With DD-PBE0 on HSE06 geometries, we obtain for a nearest-neighbor In_Ga–Fᵢ pair in gallium nitride (charge 0, spin 1/2, about C1 symmetry, nucleus: N with 3 Ga at 1.90 to 1.99 Å and 1 F at 2.19 Å, with the most spin) (remark: this charge is never the stable one) an isotropic part of the nitrogen-14 hyperfine tensor of 30.4 MHz, a ¹⁴N anisotropic hyperfine constant b (A∥ = a + 2b) of 39.5 MHz, a CQ(¹⁴N) of 4.10 MHz and a ∫(ρ↑ − ρ↓) dV over the atom's Voronoi cell of 0.827 electrons.
Calculations on the point defect Au_Al in aluminum nitride (charge -1, spin 1/2, about C3v symmetry, nucleus: N with 3 Al at 1.81 to 1.84 Å and 1 Au at 2.20 Å, 2.2 Å from the atom with the most spin, mean of 3 alike) with HSE06 hybrid DFT yield an isotropic part of the nitrogen-14 hyperfine tensor of 2.63 MHz, a ¹⁴N anisotropic hyperfine constant b (A∥ = a + 2b) of 3.28 MHz, a CQ(¹⁴N) of 1.63 MHz, an EFG asymmetry parameter η of 0.36, a ∫(ρ↑ − ρ↓) dV over the atom's Voronoi cell of 0.060 electrons and an atomic s spin population ρs (PAW sphere) of 0.002 electrons.
With DD-PBE0 on HSE06 geometries, we obtain for a nearest-neighbor B_N–Mg_B pair in h-boron nitride (space group No. 194) (at the measured lattice, charge 0, spin 1/2, about C1 symmetry, nucleus: N with 3 B at 1.45 Å, 3.09 Å from the atom with the most spin) an isotropic part of the nitrogen-14 hyperfine tensor of 3.86 MHz, a ¹⁴N anisotropic hyperfine constant b (A∥ = a + 2b) of 1.12 MHz, a CQ(¹⁴N) of -0.08 MHz and a ∫(ρ↑ − ρ↓) dV over the atom's Voronoi cell of 0.021 electrons.
Calculations on the point defect Pd_Si in β-silicon nitride (charge -3, spin 1/2, about C1 symmetry, nucleus: N with 3 Si at 1.68 to 2.12 Å and 1 Pd at 2.06 Å, 2.06 Å from the atom with the most spin) with HSE06 hybrid DFT yield an isotropic part of the nitrogen-14 hyperfine tensor of 0.99 MHz, a ¹⁴N anisotropic hyperfine constant b (A∥ = a + 2b) of 2.12 MHz, a CQ(¹⁴N) of 1.12 MHz, an EFG asymmetry parameter η of 0.52, a ∫(ρ↑ − ρ↓) dV over the atom's Voronoi cell of 0.029 electrons and an atomic s spin population ρs (PAW sphere) of 0.001 electrons.
Calculations on a nearest-neighbor F_O–F_O pair in sinoite (disilicon dinitride oxide) (charge -1, spin 1/2, about Cs symmetry, nucleus: N with 3 Si at 1.71 to 1.80 Å, 1.8 Å from the atom with the most spin, mean of 2 alike) with r2SCAN on HSE06 geometries (remark: this charge is never the stable one; in a test radical the isotropic part was over 25% off the all-electron value) yield an isotropic part of the nitrogen-14 hyperfine tensor of 21.0 MHz and a ¹⁴N anisotropic hyperfine constant b (A∥ = a + 2b) of 2.24 MHz.